Calculated properties

AM05 run on YInSbAsO8 (space group I-4m2, tetragonal) (remark: doubtful) finished: hole conductivity effective mass (directional harmonic mean) = 3.061 m_0